{"compound": "TaNb2W2Mo", "system": "(100) thin film, film thickness ~10 Å, plane indexed on the ordered lattice", "method": "DFT-PBEsol", "density of states within about 0.2 eV of the Fermi level [states/eV per atom]": 1.267}
{"compound": "NbMo", "space_group": "Fd-3m", "system": "(001) surface, 12.8 Å film", "method": "HISS", "density of states within about 0.2 eV of the Fermi level [states/eV per atom]": 0.736}
{"compound": "Ti4O5(001)", "space_group": "I4/m, No. 87", "system": "4.1 Å thick film", "method": "DFT-r2SCAN", "density of states within about 0.2 eV of the Fermi level [states/eV per atom]": 0.426}
{"compound": "MgNi2Ga(110)", "space_group": "P4/mmm, No. 123", "system": "8.3 Å thick film", "method": "HISS+SOC", "remark": "doubtful", "density of states within about 0.2 eV of the Fermi level [states/eV per atom]": 0.301}
{"compound": "body-centered tetragonal Ga(110)", "system": "6.0 Å thick film", "method": "PBEsol+D3", "remark": "doubtful", "density of states within about 0.2 eV of the Fermi level [states/eV per atom]": 0.444}
{"compound": "Ag7Cu3(101)", "space_group": "P4/mmm, No. 123", "system": "8.5 Å thick film", "method": "r2SCAN+SOC", "density of states within about 0.2 eV of the Fermi level [states/eV per atom]": 0.303}
{"compound": "Sc2Cr2CSi2", "space_group": "C2/m", "system": "(100) surface, 4.2 Å film", "method": "r2SCAN+SOC", "density of states within about 0.2 eV of the Fermi level [states/eV per atom]": 0.625, "largest spin moment on one atom [μB]": 3.148, "largest orbital moment on one atom, in size [μB]": 0.017}
{"compound": "Hf2TaMoSi2(110)", "space_group": "Pmc2_1, No. 26", "system": "9.7 Å thick film", "method": "vdW-DF-cx", "density of states within about 0.2 eV of the Fermi level [states/eV per atom]": 0.645}
{"compound": "CaRhGa3(100)", "space_group": "I4mm, No. 107", "system": "8.4 Å thick film", "method": "DFT-HSE06", "density of states within about 0.2 eV of the Fermi level [states/eV per atom]": 0.420}
{"compound": "Co3Pd", "space_group": "P63/mmc", "method": "DFT-HSE06", "density of states within about 0.2 eV of the Fermi level [states/eV per atom]": 0.347, "spin polarisation near the Fermi level [%]": -45.87, "largest spin moment on one atom [μB]": 2.178}
{"compound": "PtNi2Ge4(0001)", "space_group": "R-3m, No. 166", "system": "16.9 Å thick film", "method": "DFT (LDA)", "density of states within about 0.2 eV of the Fermi level [states/eV per atom]": 0.367}
{"compound": "Mg2B", "space_group": "C2/m, No. 12", "method": "DFT-PBEsol", "remark": "doubtful: it relaxed to a cell whose proportions differ from the given one's by over 8%", "density of states within about 0.2 eV of the Fermi level [states/eV per atom]": 0.317}
{"compound": "TiRh5", "space_group": "Cmmm, No. 65", "method": "DFT (LDA)", "density of states within about 0.2 eV of the Fermi level [states/eV per atom]": 1.104}
{"compound": "Zr3NiCu2Al3(10-10)", "space_group": "P-62m, No. 189", "system": "16.9 Å thick film", "method": "BEEF-vdW", "density of states within about 0.2 eV of the Fermi level [states/eV per atom]": 0.669}
{"compound": "Hf3RuPd2", "system": "(110) thin film, ≈9-Å-thick layer", "method": "DFT-HSE06", "density of states within about 0.2 eV of the Fermi level [states/eV per atom]": 0.485}
{"compound": "Pt2Al3(11-20)", "space_group": "P-3m1, No. 164", "system": "6.3 Å thick film", "method": "DFT-HSE06", "remark": "doubtful", "density of states within about 0.2 eV of the Fermi level [states/eV per atom]": 0.211}
{"compound": "Sc4Zn3Si", "space_group": "R-3m, No. 166", "method": "DFT-PBEsol", "density of states within about 0.2 eV of the Fermi level [states/eV per atom]": 0.689, "shear modulus (Hill average) [GPa]": 48.14, "Young's modulus (Hill average) [GPa]": 122.2, "elastic constant C11 [GPa]": 174.9, "elastic constant C12 [GPa]": 55.18, "elastic constant C13 [GPa]": 35.20}
{"compound": "Mg3YSc3(0001)", "space_group": "P6_3/m, No. 176", "system": "13.1 Å thick film", "method": "r2SCAN+D3(BJ)-ATM", "density of states within about 0.2 eV of the Fermi level [states/eV per atom]": 1.572}
{"compound": "Y2ScCu3", "space_group": "P4/mmm", "system": "(101) surface, 6.4 Å film", "method": "DFT-HSE06", "density of states within about 0.2 eV of the Fermi level [states/eV per atom]": 0.747}
{"compound": "TaMo2S6", "space_group": "Cm, No. 8", "method": "vdW-DF-cx", "density of states within about 0.2 eV of the Fermi level [states/eV per atom]": 0.301}
{"compound": "ScNi2Al2", "space_group": "P4/nmm, No. 129", "method": "DFT-PBEsol", "density of states within about 0.2 eV of the Fermi level [states/eV per atom]": 0.640, "elastic constant C11 [GPa]": 109.3, "elastic constant C12 [GPa]": 140.4, "elastic constant C13 [GPa]": 109.8, "elastic constant C33 [GPa]": 164.1, "elastic constant C44 [GPa]": 45.35}
{"compound": "Hf5C4N", "space_group": "C2/m, No. 12", "method": "r2SCAN+D3(BJ)", "density of states within about 0.2 eV of the Fermi level [states/eV per atom]": 0.141}
{"compound": "BaCo2Ge2", "space_group": "I4/mmm", "method": "MS0", "density of states within about 0.2 eV of the Fermi level [states/eV per atom]": 0.288}
{"compound": "MgHf2Ir3(110)", "space_group": "P4/mmm, No. 123", "system": "8.9 Å thick film", "method": "DFT-PBEsol", "remark": "doubtful", "density of states within about 0.2 eV of the Fermi level [states/eV per atom]": 0.483}